Calculated properties

one-shot HSE06 on r2SCAN+rVV10 orbitals and geometries run on slab model of the tetragonal ZrO2 (100) surface (P42/nmc, free-standing, 8 cation layers), ε∥ = -1.5% (biaxial), both faces clean, (hkl) in the 3.6 × 3.6 × 5.2 Å setting (remark: not checked against measurements) finished: energy of the equally strained crystal that it was cut from relative to the bulk monoclinic (P21/c) phase without strain = 108.2 meV per cation
PBEsol on r2SCAN+rVV10 geometries run on a free-standing (101) film of 8 cation layers cut from polar orthorhombic (Pca21) Hf0.5Zr0.5O2, polar axis c, Hf and Zr in alternate planes, at +1.5% biaxial strain, bare (remark: not checked against measurements) finished: energy of the equally strained crystal that it was cut from relative to the bulk monoclinic (P21/c) phase without strain = 74.0 meV per cation
LDA on r2SCAN+rVV10 geometries run on slab model of the tetragonal HfO2 (110) surface (P42/nmc, free-standing, 6 cation layers), ε∥ = -3% (biaxial), both faces clean, (hkl) in the 3.6 × 3.6 × 5.2 Å setting (remark: not checked against measurements) finished: energy of the equally strained crystal that it was cut from relative to the bulk monoclinic (P21/c) phase without strain = 150.7 meV per cation